DFT results

Q: What does DFT (r2SCAN) give for a Ga atom (bonded to 4 O at 1.80 to 1.89 Å) (the lower in coupling of 2 such) in amorphous InGaZnO4 with a low mass density of 4.75 g cm⁻³ (defect-free, melt-quenched sample 8) (remark: such values missed their lab check; a learned potential made the glass)?
A: The C_Q(⁷¹Ga) is 19.5 MHz and the EFG asymmetry parameter η is 0.84.